[LAK] tetragonal lead zirconium niobium oxide Pb3ZrNb2O9 (P4/mmm): DOS near EF (about ±0.4 eV) = 0.292 states/eV per atom
[rSCAN] Hf2TiN3 (P2/m): DOS near EF (about ±0.4 eV) = 0.373 states/eV per atom
[PBE] trigonal hafnium zirconium niobium nitride HfZr3Nb2N6 (P3m1), +1% (0001) biaxial strain: DOS near EF (about ±0.4 eV) = 0.373 states/eV per atom
[RPBE] rhombohedral intermetallic CoAg (R-3m), ferromagnetic order: DOS near EF (about ±0.4 eV) = 1.119 states/eV per atom, spin polarization near the Fermi level = -74.21 %, max. atomic spin moment ms = 1.895 μ_B
[vdW-DF-cx] trigonal bismuth telluride Bi2Te (P-3m1), fixed Bi2Se cell: DOS near EF (about ±0.4 eV) = 0.455 states/eV per atom
[r²SCAN] Ba2LaCu3O7 (Pmmm), at 2.5 GPa (remark: doubtful): DOS near EF (about ±0.4 eV) = 0.280 states/eV per atom
[PBEsol] cubic chromium indium oxide CrIn2O4 (Fd-3m) (remark: not the ground state; doubtful): DOS near EF (about ±0.4 eV) = 0.466 states/eV per atom
[RPBE] orthorhombic intermetallic MnIr2NiAl4 (Cmmm): DOS near EF (about ±0.4 eV) = 0.436 states/eV per atom, spin polarization near the Fermi level = -34.06 %, max. atomic spin moment ms = 1.242 μ_B
[PBEsol] trigonal intermetallic Au2In6Sn (P-3m1), P3m1 chemical order, 33% hetero-pairs (remark: doubtful): DOS near EF (about ±0.4 eV) = 0.343 states/eV per atom
[rSCAN] monoclinic magnesium palladium telluride MgPdTe4 (P21/c): DOS near EF (about ±0.4 eV) = 0.430 states/eV per atom
[LDA] monoclinic Si3Ge8C (Pm): DOS near EF (about ±0.4 eV) = 0.097 states/eV per atom
[PBE] orthorhombic hafnium tungsten titanium oxide HfW2TiO8 (Cmm2), +0.75% (001) biaxial strain: DOS near EF (about ±0.4 eV) = 0.429 states/eV per atom, E_strain = 1.188 meV atom⁻¹, average in-plane stress (σxx + σyy)/2 (tensile > 0) = 2.527 GPa
[PBE] monoclinic Zr6NbGeO16 (C2) (remark: doubtful): DOS near EF (about ±0.4 eV) = 0.200 states/eV per atom
[r²SCAN] orthorhombic chromium molybdenum oxide Cr2MoO9 (Cmmm), fixed W2MoO9 cell: DOS near EF (about ±0.4 eV) = 0.638 states/eV per atom, max. atomic spin moment ms = 1.271 μ_B
[PBE] W2TiMoSe8 (Pmm2), +2% biaxial strain in the (010) plane, other dimensions held: DOS near EF (about ±0.4 eV) = 0.300 states/eV per atom
[PBE] tetragonal silver thallium bismuth oxide AgTlBi2O7 (I-4m2), at 2.5 GPa: DOS near EF (about ±0.4 eV) = 0.296 states/eV per atom
[r²SCAN] YMn3Nb3Ge6 (P6mm): DOS near EF (about ±0.4 eV) = 0.488 states/eV per atom, spin polarization near the Fermi level = 2.11 %, max. atomic spin moment ms = 2.592 μ_B
[PBEsol] tetragonal lithium strontium tantalum sulfide Li2SrTa2S7 (I4/mmm): DOS near EF (about ±0.4 eV) = 0.159 states/eV per atom
[optB86b-vdW] cubic cobalt iron oxide CoFe2O4 (Fd-3m), at 20 GPa: DOS near EF (about ±0.4 eV) = 0.779 states/eV per atom, spin polarization near the Fermi level = -81.56 %, max. atomic spin moment ms = 2.181 μ_B
[LDA] cubic zirconium cobalt germanide Zr4Co7Ge6 (Im-3m), +1.6% (001) biaxial strain: DOS near EF (about ±0.4 eV) = 0.532 states/eV per atom
[PBE] monoclinic intermetallic Al13Os4 (C2/m): DOS near EF (about ±0.4 eV) = 0.253 states/eV per atom
[rev-vdW-DF2] Cu2SSe (P3m1), -1.5% uniaxial strain along [11-20]: DOS near EF (about ±0.4 eV) = 0.328 states/eV per atom, E_strain = 0.839 meV atom⁻¹, uniaxial stress (tension positive) = -1.010 GPa
[PBEsol] CoNi3Si8 (Pmmm), +1.2% uniaxial strain along [001] (remark: doubtful: the k-mesh, or the interpolation on it, may be too coarse): DOS near EF (about ±0.4 eV) = 0.197 states/eV per atom
[LAK] trigonal intermetallic Co2AuCu3Sn6 (P312), uniaxial strain ε = +3.6% along [11-20]: DOS near EF (about ±0.4 eV) = 0.453 states/eV per atom
[optB88-vdW] tetragonal niobium zirconium oxide NbZr3O8 (I4/mmm) (remark: doubtful): DOS near EF (about ±0.4 eV) = 0.339 states/eV per atom
[r²SCAN] rhombohedral intermetallic Au2CuSn3 (R-3c), at 3 GPa (remark: doubtful: the average over energy may be far from the value at the Fermi level itself, and can even change the other way): DOS near EF (about ±0.4 eV) = 0.321 states/eV per atom
[SCAN] monoclinic Si11C (Pm), +1% (001) biaxial strain: DOS near EF (about ±0.4 eV) = 0.041 states/eV per atom
[r²SCAN] trigonal titanium molybdenum nitride TiMoN2 (P-3m1), P-3m1 chemical order, 62% hetero-pairs: DOS near EF (about ±0.4 eV) = 0.363 states/eV per atom
[PBEsol] monoclinic intermetallic Fe7Co5Ni2 (P2/m): DOS near EF (about ±0.4 eV) = 0.976 states/eV per atom, spin polarization near the Fermi level = -68.18 %, max. atomic spin moment ms = 2.698 μ_B
[WC] trigonal titanium tantalum aluminum carbide Ti3Ta3Al2C4 (P-3m1), +2.4% (0001) biaxial strain: DOS near EF (about ±0.4 eV) = 0.322 states/eV per atom
[LDA] monoclinic hafnium zirconium titanium nitride HfZrTi2N2 (P21), (010) biaxial strain, ε∥ = -3.6%, ε⊥ = 0: DOS near EF (about ±0.4 eV) = 0.510 states/eV per atom
[revTPSS] hexagonal close-packed Ni, (0001)-layered antiferromagnetic order (remark: doubtful: the average over energy may be far from the value at the Fermi level itself, and can even change the other way): DOS near EF (about ±0.4 eV) = 2.081 states/eV per atom